Calculated properties

Compound, Symmetry, Functional, Elastic constant C33 [GPa], Elastic constant C44 [GPa]
Ge7C, No. 146, GFN1-xTB (tight binding), 111.8, 35.20